{"compound": "bare Mo(110)", "system": "surface Mo atom (bonded to 10 Mo, and to W and Cl of the adsorbate; level with the adsorbate-free surface's top heavy atom; one of 2 alike) beside the adsorbed product of the step WCl5 → WCl4* + Cl*, coverage 0.89 per nm²", "method": "r2SCAN+rVV10", "remark": "the product may have lower forms", "min. Mo-Mo bond distance [angstrom]": 2.67, "Mo-Mo bond length (max) [angstrom]": 3.17, "molybdenum–tungsten bond distance to the adsorbate [angstrom]": 2.49, "molybdenum–chlorine bond distance to the adsorbate [angstrom]": 2.53}